DFT results

Y3B [R-3m] by PBEsol => formation energy per atom 0.11 eV/atom
Al5 Cu4 Pt1 [P4/mmm] by PBEsol => formation energy per atom -0.34 eV/atom
O8 Pb3 Sr2 [C2/m] by HSE06 => formation energy per atom -1.56 eV/atom
S2 Sc4 Si1 Sn1 [I-4m2] by HSE06 => formation energy per atom -1.33 eV/atom
Cs1 Cu2 I4 Tl1 [I222] by HSE06 => formation energy per atom -0.81 eV/atom
Al1 Hf1 Mg1 O6 Sc1 [R3] by PBEsol => formation energy per atom -3.30 eV/atom
Au8 Fe1 [I4/mmm] by r2SCAN (remark: doubtful: it includes the strain energy of another functional's geometry) => formation energy per atom 0.06 eV/atom
C4H4Cl2 [P-1] by r2SCAN+D3(BJ) => formation energy per atom -0.09 eV/atom
Mg3LuAl2N3O3 [C2/m] by r2SCAN => formation energy per atom -2.15 eV/atom
Mn5 Ta1 [P-62m] by r2SCAN => formation energy per atom 0.09 eV/atom
trinickel nitride (Ni3N) [P6_322] by PBEsol => formation energy per atom -0.05 eV/atom
Hg2 Mn2 S3 Te1 [Pmmm] by LDA (remark: not the ground state; doubtful: it includes the strain energy of another functional's geometry) => formation energy per atom -0.16 eV/atom
Ga2 Sr1 Te4 [Cccm] by PET-OMat-S (machine-learned potential) => formation energy per atom -0.75 eV/atom
As4 Mg1 Sn2 Zn1 [Ama2] by SevenNet-0 (machine-learned potential) => formation energy per atom -0.25 eV/atom
Ca1 Pd1 Sn2 [Cmcm] by PBEsol => formation energy per atom -0.66 eV/atom
Ag5 Mn1 [Cmmm] by LAK (remark: doubtful: it includes the strain energy of another functional's geometry) => formation energy per atom 0.11 eV/atom
Al4 Pt1 Rh3 [Im-3m] by RPA@PBEsol (remark: doubtful: it includes the strain energy of another functional's geometry) => formation energy per atom -1.04 eV/atom
Cd3 S1 Te3 Zn1 [R3m] by LDA (remark: doubtful: it includes the strain energy of another functional's geometry) => formation energy per atom -0.38 eV/atom
As1 Ga2 In3 Sb4 [Imm2] by rev-vdW-DF2 (remark: doubtful: it includes the strain energy of another functional's geometry) => formation energy per atom -0.10 eV/atom
Bi12 O20 Ti1 [I23] by MACE-MPA-0 (machine-learned potential) => formation energy per atom -1.55 eV/atom
ordered Sn0.5Si0.5C [Pmm2] by optB88-vdW (remark: doubtful: it includes the strain energy of another functional's geometry) => formation energy per atom 0.75 eV/atom
Al3 C5 W2 [R-3m] by PET-OMat-S (machine-learned potential) => formation energy per atom 0.26 eV/atom
M-fergusonite lutetium orthoniobate by r2SCAN => formation energy per atom -3.48 eV/atom
Bi1 In2 Ni5 [I4/mmm] by AM05 (remark: doubtful: it includes the strain energy of another functional's geometry) => formation energy per atom 0.15 eV/atom
Fe3 Ni3 Pt2 [P-4m2] by SevenNet-l3i5 (machine-learned potential) => formation energy per atom -0.14 eV/atom
Cu1 Pd2 Ta1 [I4/mmm] by PBEsol => formation energy per atom -0.35 eV/atom
Fe1 Ni4 Pt4 [I4/mmm] by r2SCAN (remark: doubtful: it includes the strain energy of another functional's geometry) => formation energy per atom -0.19 eV/atom
Co1 Mn5 Sn6 [Immm] by BEEF-vdW (remark: doubtful: it includes the strain energy of another functional's geometry) => formation energy per atom 0.02 eV/atom
ordered Sc3Hf0.5Zr0.5 [Pmm2] by MACE-MPA-0 (machine-learned potential) => formation energy per atom 0.00 eV/atom
La3 Ru1 Sn1 [Pm-3m] by HSE06 => formation energy per atom -0.56 eV/atom
TiRuRhAl [F-43m] by HSE06 => formation energy per atom -1.26 eV/atom
Cd1 S2 Sn1 [P-3m1] by PET-OMat-S (machine-learned potential) => formation energy per atom -0.41 eV/atom